Calculated properties

At the PET-OMAD-S+D3(BJ) (machine-learned potential) level, the neutral point defect $\mathrm{S_{Sn}}$ (next to 1 S and 5 Se) in ordered SnSe$_{1.25}$S$_{0.75}$ [Cm] (24-atom cell, from the pure elements) shows a defect formation energy of 1.81 eV.

According to LDA, the neutral point defect $\mathrm{Br_{Cl}}$ (site 2 of 2) in ordered LiCl$_{0.8}$Br$_{0.2}$ [I4/mmm] (50-atom cell, from the pure elements) (remark: doubtful: it includes the strain energy of another functional's geometry) has a defect formation energy of 0.44 eV.

At the r2SCAN level, the neutral point defect $\mathrm{O_{i}}$ in SnBaP$_{2}$O$_{8}$ [C2/m] (36-atom cell, from the pure elements) shows a defect formation energy of 2.02 eV.

According to PBE+D3(BJ), the neutral point defect $\mathrm{V_{C}}$ (site 2 of 2) in SnC [P6$_{3}$mc] (32-atom cell, Sn-rich) (remark: doubtful: it includes the strain energy of another functional's geometry) has a defect formation energy of 1.71 eV.

At the PBE+D3(BJ) level, the neutral point defect $\mathrm{O_{i}}$ in hexagonal Na$_{3}$Sb (24-atom cell, Na-rich) (remark: doubtful: it includes the strain energy of another functional's geometry) shows a defect formation energy of -2.10 eV.

At the PBEsol level, the neutral point defect $\mathrm{Ge_{Si}}$ (site 2 of 2) in SnSi$_{2}$Ge$_{3}$ [P3m1] (24-atom cell, from the pure elements) (remark: doubtful: it includes the strain energy of another functional's geometry) shows a defect formation energy of -0.16 eV.

According to LDA, the neutral point defect $\mathrm{V_{W}}$ (site 2 of 4) in ordered WSe$_{1.75}$Te$_{0.25}$ [P3m1] (36-atom cell, from the pure elements) (remark: doubtful: it includes the strain energy of another functional's geometry) has a defect formation energy of 5.11 eV.

At the MACE-MPA-0 (machine-learned potential) level, the neutral point defect $\mathrm{H_{i}}$ in Co$_{2}$Ir [P$\bar{3}$m1] (27-atom cell, Ir-rich) (remark: not the ground state) shows a defect formation energy of -0.17 eV.

According to PBE, the neutral point defect $\mathrm{Cu_{P}}$ in Cu$_{3}$P [P$\bar{3}$c1] (24-atom cell, P-rich) has a defect formation energy of 0.51 eV.

According to LDA, the neutral point defect $\mathrm{Ga_{N}}$ (site 1 of 6) in Ga$_{2}$InN$_{3}$ [P3m1] (36-atom cell, from the pure elements) (remark: doubtful: it includes the strain energy of another functional's geometry) has a defect formation energy of 5.60 eV.

According to r2SCAN, the neutral point defect $\mathrm{Mg_{Ge}}$ in ordered MgGe$_{0.5}$Si$_{0.5}$O$_{3}$ [R3] (40-atom cell, from the pure elements) (remark: doubtful: it includes the strain energy of another functional's geometry) has a defect formation energy of 2.53 eV.

According to PET-OMat-S (machine-learned potential), a neutral Te-on-Mo antisite in TiMoS3Te [P3m1] (24-atom cell, from the pure elements) (remark: doubtful: it includes the strain energy of another functional's geometry) has a defect formation energy of 4.55 eV.

According to PBEsol, a neutral Na-on-Cu antisite in Na2Cu2TeO6 [C2/m] (33-atom cell, from the pure elements) has a defect formation energy of -1.59 eV.

At the LDA level, the neutral point defect $\mathrm{V_{Se}}$ (site 1 of 3) in ordered CuS$_{0.5}$Se$_{0.5}$ [P3m1] (36-atom cell, from the pure elements) (remark: doubtful: it includes the strain energy of another functional's geometry) shows a defect formation energy of 2.31 eV.

At the PBE+D3(BJ) level, the neutral point defect $\mathrm{V_{W}}$ (site 1 of 3) in W$_{3}$NbS$_{8}$ [Pmm2] (24-atom cell, from the pure elements) shows a defect formation energy of 6.40 eV.

According to MACE-MPA-0 (machine-learned potential), the neutral point defect $\mathrm{V_{N}}$ (next to 4 Hf and 2 Zr) in ZrHf$_{3}$CN$_{3}$ [I4mm] (32-atom cell, from the pure elements) has a defect formation energy of 3.70 eV.

At the PET-OMat-S (machine-learned potential) level, the neutral point defect $\mathrm{N_{i}}$ in trigonal Se (27-atom cell, from the pure elements) (remark: doubtful: it includes the strain energy of another functional's geometry) shows a defect formation energy of 3.05 eV.

According to MACE-MPA-0 (machine-learned potential), a neutral N vacancy (next to 1 Mg and 3 Sn) in MgSnN2 [P3m1] (under -2% of biaxial strain in the (0001) plane, 36-atom cell, from the pure elements) has a defect formation energy of 1.32 eV.

At the PET-MAD-S 1.6 (machine-learned potential) level, the neutral point defect $\mathrm{V_{Ca}}$ in CaN$_{2}$ [I4/mmm] (24-atom cell, N-rich) shows a defect formation energy of 0.70 eV.

According to r2SCAN, the neutral point defect $\mathrm{In_{Al}}$ in ordered In$_{0.5}$Al$_{0.5}$Sb [P3m1] (36-atom cell, from the pure elements) has a defect formation energy of -0.02 eV.

According to PET-OMat-S (machine-learned potential), the neutral point defect $\mathrm{V_{Ni}}$ in CaF2-type NiSi$_{2}$ (24-atom cell, Si-rich) has a defect formation energy of 1.44 eV.

According to MACE-MPA-0+D3(BJ) (machine-learned potential), a neutral N vacancy (site 1 of 4) in In6GaAlN8 [P3m1] (32-atom cell, from the pure elements) has a defect formation energy of 1.98 eV.

According to PBE, the neutral point defect $\mathrm{Li_{i}}$ in ordered Na$_{0.5}$Li$_{0.5}$NbO$_{3}$ [R3] (40-atom cell, from the pure elements) has a defect formation energy of -0.18 eV.

According to PET-OMat-S (machine-learned potential), the neutral point defect $\mathrm{V_{S}}$ (site 1 of 2) in KS [P$\bar{6}$2m] (36-atom cell, S-rich) has a defect formation energy of 0.95 eV.